DFT results

NaTi$_2$W$_7$Si$_{18}$N$_{36}$ (0001) (space group P$\bar{6}$m2) / r²SCAN / work function: 3.60 eV
NbGaGe (niobium gallium germanide) (space group Fdd2) / HSE / computed bandgap: 0.00 eV
Na2Ti4O9 (space group P-3c1) / HSE / computed bandgap: 3.90 eV
C14 LuMg$_2$ (space group P6$_3$/mmc) / r²SCAN / bulk modulus K: 48 GPa
RhGeO$_4$ (space group Cmmm) / r²SCAN / total magnetic moment per atom: 0.00 μB/atom
CsSc$_4$Se$_6$ (cesium scandium selenide) (space group C2/m) / r²SCAN / heat of formation: -1.93 eV/atom
Pd8Te (space group I4/mmm) / r²SCAN / crystal density: 11.60 g/cm3 / energy relative to competing phases: 12 meV atom⁻¹ / atomization energy per atom: 4.02 eV/atom / density of states at the Fermi energy: 0.99 per eV per atom
Pr$_3$RhTe$_4$ (praseodymium rhodium telluride) (space group R3m), (10$\bar{1}$1) face / r²SCAN+rVV10 (remark: may be polar) / surface energy γ: 0.56 J/m²
CsBaSb (cesium barium antimonide) (space group P4/nmm) / HSE06+D3 / mean atomic volume: 48.9 Å³/atom
diindium selenide (01$\bar{1}$2) (space group P$\bar{3}$m1) / r²SCAN+rVV10 / work function: 3.83 eV
bixbyite diindium trioxide / HSE / total magnetic moment per atom: 0.00 μB/atom
BaSc8Zr31 (space group P-6m2) / r²SCAN / heat of formation: 0.06 eV/atom